compound & system & functional & remark & result \\
\hline
H$_{2}$O adsorbed on CO-precovered Mo(110) with 12.5 CO per nm² & surface cell area 1.12 nm² & r2SCAN+rVV10//rev-vdW-DF2 & the same calculation in rev-vdW-DF2 missed its lab check on clean surfaces & adsorption energy E$_{ads}$ (negative = bound) -0.98 eV; shift in adsorption energy vs. the clean surface (positive if weaker) -0.19 eV \\
SiHCl3 adsorbed on Si-terminated MnP-type RhSi(011) (axes b < a < c) precovered with 3.8 CH2CHCH2 per nm² & surface cell area 1.58 nm² & optB88-vdW//rev-vdW-DF2 & the same calculation in rev-vdW-DF2 missed its lab check on clean surfaces; the layer has a lower arrangement that the search missed & adsorption energy E$_{ads}$ (negative = bound) -0.68 eV \\
PH$_{3}$ on beta-Si$_{3}$N$_{4}$ (10$\bar{1}$0) having 4.5 NH$_{2}$/nm² plus 4.5 NH/nm² & associative (non-dissociative) adsorption at 0.76 nm⁻² & r2SCAN+rVV10 & not checked against measurements & adsorption energy (negative if bound) -0.32 eV \\
Rh(EtCp)(CO)2 adsorbed on Rh(111) precovered with 7.6 CO per nm² & surface cell area 1.57 nm² & RPBE//rev-vdW-DF2 & the same calculation in rev-vdW-DF2 missed its lab check on clean surfaces & adsorption energy E$_{ads}$ (negative = bound) -0.14 eV \\
H$_{2}$O$_{2}$ on clean Pd(111) & associative (non-dissociative) adsorption at 0.95 nm⁻² & vdW-DF2 & the same calculation in r2SCAN+rVV10 missed its lab check; at best metastable, as a reacted form is lower in r2SCAN+rVV10 & adsorption energy (negative if bound) -0.38 eV \\
AlCl3 adsorbed on (110)-oriented, Al/Rh-terminated RhAl after predeposition of 15.8 Al atoms per nm² & surface cell area 1.01 nm² & r2SCAN+rVV10//rev-vdW-DF2 & the same calculation in rev-vdW-DF2 missed its lab check on clean surfaces; the surface itself rearranges & adsorption energy E$_{ads}$ (negative = bound) -1.79 eV \\
Ru(EtCp)(dmpd) adsorbed on Ru(10-15) precovered with 5.9 O per nm² & 1.69 nm² cell, dmpd: 2,4-dimethylpentadienyl & rev-vdW-DF2 & this method missed its lab check on clean surfaces; the layer rearranges into a higher form than its reference, and a lower one may exist; the search may have missed a lower arrangement of the layer & adsorption energy E$_{ads}$ (negative = bound) -3.12 eV; shift in adsorption energy vs. the clean surface (positive if weaker) 1.00 eV \\
F$_{2}$ on hydroxylated monoclinic HfO$_{2}$(001) with 7.6 bridging OH per nm² & associative (non-dissociative) adsorption at 0.95 nm⁻² & ωB97M-V//r2SCAN+rVV10 & not checked against measurements; at best metastable, as a reacted form is lower in r2SCAN+rVV10 & adsorption energy (negative if bound) 0.02 eV \\
TaI$_{5}$ adsorbed on Si-terminated TaSi$_{2}$(10$\bar{1}$2) precovered with 7.9 Cl per nm² & surface cell area 1.53 nm² & optB88-vdW//rev-vdW-DF2 & the same calculation in rev-vdW-DF2 missed its lab check on clean surfaces; the surface itself rearranges; the layer rearranges into a lower form than its reference; an adsorbed state may be short-lived; may include a further rebuilding of the surface & adsorption energy E$_{ads}$ (negative = bound) -0.80 eV \\
SiMe3(NHSiMe3) adsorbed on Si(111), with one Cl on each top Si atom & associative (non-dissociative) adsorption at 0.87 nm⁻² & ωB97M-V//r2SCAN+rVV10 & not checked against measurements & adsorption energy (negative if bound) -0.53 eV \\
IrCl(CO)$_{3}$ on Cl/Ir(111) at an Cl precoverage of 6.8 atoms/nm² & surface cell area 1.03 nm² & r2SCAN+rVV10//rev-vdW-DF2 & the same calculation in rev-vdW-DF2 missed its lab check on clean surfaces & adsorption energy E$_{ads}$ (negative = bound) -2.04 eV \\
iPrOH adsorbed on GaN(0001), with OH on three in four of the top Ga atoms and H2O on the rest & associative (non-dissociative) adsorption at 0.95 nm⁻² & HSE06-D3//r2SCAN+rVV10 & not checked against measurements; the slab has an unscreened polarization field; the surface is metastable, as it has a lower form & adsorption energy (negative if bound) -0.89 eV \\
Cu(acac)2 adsorbed on Al-terminated θ-CuAl2(001) precovered with 1.6 CH3CH(CH2)CH3 per nm² & 1.83 nm² cell, acac: acetylacetonate & optB88-vdW//rev-vdW-DF2 & the same calculation in rev-vdW-DF2 missed its lab check on clean surfaces; the surface itself rearranges; a bond is so stretched that an adsorbate may be little more than its pieces; the layer rearranges into a lower form than its reference; an adsorbed state may be short-lived; it may split as it lands & adsorption energy E$_{ads}$ (negative = bound) -5.40 eV \\
HCl adsorbed on Al-terminated Al$_{3}$Ta(110) precovered with 8.6 Cl per nm² & surface cell area 1.4 nm² & rev-vdW-DF2 & this method missed its lab check on clean surfaces; the surface itself rearranges; the layer has a lower arrangement that the search missed; may include a further rebuilding of the surface & adsorption energy E$_{ads}$ (negative = bound) -0.27 eV; shift in adsorption energy vs. the clean surface (positive if weaker) 0.01 eV \\
SiI$_{3}$N(C(CH$_{3}$)(NCH$_{3}$))(CH$_{3}$) adsorbed on the mixed Co/Si-terminated CoSi$_{2}$(110) surface & - & r2SCAN+rVV10//rev-vdW-DF2 & the same calculation in rev-vdW-DF2 missed its lab check; a lower, chelated state may have been missed; some starts fell apart, so it may be short-lived & adsorption energy E$_{ads}$ (negative = bound) -1.24 eV; formation energy with respect to gaseous CH$_{4}$, NH$_{3}$, SiH$_{4}$, HI and H$_{2}$ 1.10 eV \\
Al(C2H5)3 adsorbed on Al-terminated RuAl(100) precovered with 1.9 chd per nm² & 1.61 nm² cell, chd: 1,3-cyclohexadiene & optB88-vdW//rev-vdW-DF2 & the same calculation in rev-vdW-DF2 missed its lab check on clean surfaces & adsorption energy E$_{ads}$ (negative = bound) -1.78 eV \\
MoF$_{5}$ adsorbed on Si-terminated Mo$_{3}$Si(110) precovered with 5.2 I per nm² & surface cell area 1.35 nm² & RPBE//rev-vdW-DF2 & the same calculation in rev-vdW-DF2 missed its lab check on clean surfaces & adsorption energy E$_{ads}$ (negative = bound) -0.15 eV \\
ZnEt2 adsorbed on fluorinated anatase TiO2(001), with 4.7 terminal F per nm² & coverage 0.78 per nm², intact & r2SCAN+rVV10 & not checked against measurements; the real surface's reconstruction is left out & adsorption energy (negative if bound) -0.86 eV \\
SiCl2 adsorbed on Ni-terminated δ-Ni2Si(100) (axes b < a < c) precovered with 5.7 SiCl per nm² & 1.05 nm² cell & optB88-vdW//rev-vdW-DF2 & the same calculation in rev-vdW-DF2 missed its lab check on clean surfaces; the layer rearranges into a higher form than its reference, and a lower one may exist & adsorption energy E$_{ads}$ (negative = bound) -2.19 eV; shift in adsorption energy vs. the clean surface (positive if weaker) 0.37 eV \\
O$_{2}$ on hydroxylated monoclinic ZrO$_{2}$(001) with 7.5 bridging OH per nm² & associative (non-dissociative) adsorption at 0.93 nm⁻² & ωB97M-V//r2SCAN+rVV10 & not checked against measurements & adsorption energy (negative if bound) -0.19 eV \\
SiFI3 adsorbed on the Si-terminated HfSi(210) surface (b < c < a) & - & r2SCAN+rVV10//rev-vdW-DF2 & the same calculation in rev-vdW-DF2 missed its lab check; an adsorbate has partly split; some starts fell apart, so it may be short-lived & adsorption energy E$_{ads}$ (negative = bound) -2.62 eV; formation energy referenced to gas-phase HF, SiH$_{4}$, HI and H$_{2}$ -5.94 eV \\
atomic Cl adsorbed on Al-terminated Al3Ti(110) precovered with 10.7 C per nm² & 1.4 nm² cell & RPBE//rev-vdW-DF2 & the same calculation in rev-vdW-DF2 missed its lab check on clean surfaces; the surface itself rearranges; the layer rearranges into a lower form than its reference; the layer has a lower arrangement that the search missed; may include a further rebuilding of the surface & adsorption energy E$_{ads}$ (negative = bound) -4.38 eV \\
Al(N(CH3)2)2(hfac) adsorbed on Al/Cu-terminated η2-CuAl(001) (axes b < c < a) & hfac: hexafluoroacetylacetonate & r2SCAN+rVV10//rev-vdW-DF2 & the same calculation in rev-vdW-DF2 missed its lab check & adsorption energy E$_{ads}$ (negative = bound) -4.14 eV; formation energy relative to Al(s), CH$_{4}$(g), NH$_{3}$(g), H$_{2}$O(g), HF(g) and H$_{2}$(g) 8.29 eV \\
Cl$_{2}$ adsorbed on fluorinated bixbyite In$_{2}$O$_{3}$(111) with 3.4 bridging F per nm² & associative (non-dissociative) adsorption at 0.56 nm⁻² & r2SCAN+rVV10 & not checked against measurements & adsorption energy (negative if bound) -0.67 eV \\
HBr on the (2×2) reconstruction of GaAs(100) with mixed As-S dimers on top & associative (non-dissociative) adsorption at 0.78 nm⁻² & HSE06-D3//r2SCAN+rVV10 & not checked against measurements & adsorption energy (negative if bound) -0.48 eV \\
Pt(MeCp)Me3 adsorbed on hydroxylated wurtzite ZnO(0001), with 5.6 bridging OH per nm² & associative (non-dissociative) adsorption at 0.92 nm⁻² & ωB97M-V//r2SCAN+rVV10 & not checked against measurements; partly dissociated, with a bond stretched by over 18%; the slab has an unscreened polarization field; a bond of the surface opens & adsorption energy (negative if bound) -1.36 eV \\
H2 adsorbed on Si-terminated tetragonal WSi2(112) precovered with 9.6 H per nm² & 1.24 nm² cell & optB88-vdW//rev-vdW-DF2 & the same calculation in rev-vdW-DF2 missed its lab check on clean surfaces & adsorption energy E$_{ads}$ (negative = bound) -0.10 eV; shift in adsorption energy vs. the clean surface (positive if weaker) -0.02 eV \\
PH$_{3}$ on α-SiO$_{2}$(0001) (quartz) with 9.7 F/nm² & associative (non-dissociative) adsorption at 0.70 nm⁻² & r2SCAN+rVV10 & not checked against measurements & adsorption energy (negative if bound) -0.21 eV \\
Ni(Me-amd)2 adsorbed on Al/Ni-terminated NiAl(110) precovered with 4.9 CN per nm² & 1.64 nm² cell, Me-amd: N,N'-dimethylacetamidinate & optB88-vdW//rev-vdW-DF2 & the same calculation in rev-vdW-DF2 missed its lab check on clean surfaces & adsorption energy E$_{ads}$ (negative = bound) -3.72 eV; shift in adsorption energy vs. the clean surface (positive if weaker) -0.21 eV \\
O$_{2}$ adsorbed on a hydroxylated MgO(111) surface with a bridging OH density of 13.1 nm⁻² & associative (non-dissociative) adsorption at 1.09 nm⁻² & r2SCAN+rVV10 & not checked against measurements; the gap nearly closes, so it's sensitive to the cell and method & adsorption energy (negative if bound) -0.12 eV \\
SiH3N(CH3)2 adsorbed on Si-terminated PtSi(011) (axes b < a < c) precovered with 17.7 Pt per nm² & 1.58 nm² cell & RPBE//rev-vdW-DF2 & the same calculation in rev-vdW-DF2 missed its lab check on clean surfaces; an adsorbed state may be short-lived; it may split as it lands & adsorption energy E$_{ads}$ (negative = bound) -0.12 eV; shift in adsorption energy vs. the clean surface (positive if weaker) 0.19 eV \\
Al(CH3CH(CH2)CH3)2(Me-amd) adsorbed on Al-terminated Ni2Al3(10-11) & Me-amd: N,N'-dimethylacetamidinate & r2SCAN+rVV10//rev-vdW-DF2 & the same calculation in rev-vdW-DF2 missed its lab check & adsorption energy E$_{ads}$ (negative = bound) -2.49 eV; reaction energy to form it from solid aluminum and gaseous CH$_{4}$, NH$_{3}$ and H$_{2}$ 7.15 eV \\